Computed values

## low-density non-crystalline InGaZnO$_{4}$ (mass density 5.53 g/cm³), O atom (bonded to 1 In and 2 Ga; 2.72 Å from the defect) at an O vacancy holding one H (charge -1; as H on metal; the missing O was bonded to 2 In, 1 Ga and 1 Zn; nearest metals Zn at 1.9 Å, Ga at 2.0 Å, In at 2.6 Å, In at 2.8 Å and Ga at 3.2 Å)
r²SCAN results
remark: not checked against measurements; a learned potential made the glass; metals trap two of the electrons, and in HSE06 such forms are almost never as stable as charge +1; without the cell's charged background, about 0.2 eV higher per unit of positive charge; with the core hole its sign may differ
O 1s binding energy shift in the initial-state approximation, relative to the O mean in the pristine film: 0.60 eV
initial-state chemical shift of the O 1s XPS binding energy from the same atom's defect-free value: 0.11 eV